DFT results

HSE06 hybrid DFT gives the Ga_Zr-N_O complex in baddeleyite (zirconia) (charge +3, spin 1/2, on the O site with 3 Zr at a mean 2.09 Å, about C1 symmetry, nucleus: Zr with 7 O at 2.03 to 2.43 Å, 3.44 Å from the atom with the most spin) (remark: the isotropic part is numerically unsure by about 3 MHz; the isotropic part lacks core polarization) a ⁹¹Zr isotropic hyperfine coupling constant of -4.05 MHz. DD-PBE0 on HSE06 geometries predicts that the F_O-Zr_Hf complex in ferroelectric orthorhombic hafnium oxide (charge 0, spin 1/2, on the O site with 3 Hf at a mean 2.10 Å, about C1 symmetry, nucleus: Zr with 6 O at 2.10 to 2.38 Å and 1 F at 2.21 Å, part of the defect and with the most spin) (remark: hardly checked against measurements for such a metal; much of the isotropic part may be the PAW potential's error; the isotropic part is numerically unsure by about 3 MHz; the electron may be partly the host's own; the orbital term is left out, and may be large; the isotropic part lacks core polarization) has a ⁹¹Zr isotropic hyperfine coupling constant of 101 MHz. r2SCAN on HSE06 geometries predicts that the La_Zr-H_i complex in zircon (ZrSiO4) (charge +2, spin 1, about C1 symmetry, nucleus: Zr with 8 O at 2.05 to 2.31 Å, 8.31 Å from the atom with the most spin) (remark: the defect's images may have set the spin's place; the isotropic part is numerically unsure by about 3 MHz; the isotropic part lacks core polarization; in a test radical the isotropic part was over 25% off the all-electron value) has a ⁹¹Zr isotropic hyperfine coupling constant of 4.49 MHz. DD-PBE0 on HSE06 geometries gives the F_O-Si_Hf complex in HZO [No. 7] (polar orthorhombic phase, Hf and Zr in alternate (001) planes, charge 0, spin 1/2, on the O site with 2 Hf and 1 Zr at a mean 2.11 Å, about C1 symmetry, nucleus: Zr with 7 O at 2.10 to 2.29 Å, 3.3 Å from the atom with the most spin) (remark: this charge is never the stable one; the isotropic part is numerically unsure by about 3 MHz; the isotropic part lacks core polarization) a ⁹¹Zr isotropic hyperfine coupling constant of -6.18 MHz.